Simulation summary

When an O atom (bonded to 2 In and 1 Ga at 1.83 to 2.15 Å) in amorphous In-Ga-Zn-O (In:Ga:Zn = 1:1:4) (pristine, quenched model 2) is calculated with DFT-r2SCAN (remark: such values missed their lab check; a learned potential made the glass), the electric quadrupole coupling constant C_Q of the O-17 nucleus is 4.18 MHz and the quadrupolar asymmetry is 0.54.
We ran rev-vdW-DF2//r2SCAN+rVV10 on initially clean wurtzite-structure ZnO(101̄0) after S-for-O substitution at 3.0 nm⁻² (1.34 nm² surface cell) and found that its E_vac(modified) − E_vac(unmodified), each relative to the potential deep in the slab is 0.33 eV.